Calculated properties

When tetragonal LaPtAl5 [P4/mmm, tetragonal] is calculated with r2SCAN, the calculated band-gap energy is 0.00 eV.
When monoclinic Cs3Rb2TlCl6 [C2/m, monoclinic] is calculated with r²SCAN+rVV10, the hole eff. mass (b direction) is 2.4 m_0 and the effective hole mass along the crystallographic c axis is 2.5 m_0.
We ran r2SCAN on cubic Pu3SnC [Pm-3m, cubic] and found that its magnetic moment is 3.19 μB per atom.
When rhombohedral MgCrF6 [R-3, rhombohedral] is calculated with r²SCAN+U, the elastic constant C15 is -5.2 GPa.
In the lab, Co3S4 (Fd-3m) shows a density of 4.86 g/cm³ (linneite, cubic). We ran r2SCAN on spinel cobalt(II,III) sulfide and found that its G is 64.8 GPa, its modulus of elasticity is 162 GPa, its Poisson's ratio ν is 0.25, its D_calc is 4.81 g/cm^3, its bulk modulus of elasticity is 107 GPa and its elastic anisotropy index Aᵁ is 0.04.
When tetragonal Nb2W3 [I4/mmm, tetragonal] is calculated with r2SCAN, the L* is 80, the a* is 1, the CIELAB b* is 2 and the chroma in the CIE L*a*b* colour space is 3.
When rhombohedral Rb3K3ZnF8 [R-3m, rhombohedral] is calculated with r²SCAN shifted to the HSE06 gap, the absorption threshold for vertical transitions at α = 1 μm⁻¹ is 7.34 eV, the calculated energy difference ΔE (absorption onset minus band gap) is 0.85 eV, the absorption threshold for vertical transitions at α = 10 μm⁻¹ is 9.43 eV, the α_direct at λ = 589 nm is 0.00 per μm and the maximum theoretical PV efficiency for a 0.5-micrometer-thick absorber (direct absorption only) is 0.0 %.
We ran r2SCAN on DyHfF7 [P21] and found that its Hf–F nearest-neighbor distance is 1.99 Å and its Dy–F nearest-neighbor distance is 2.17 Å.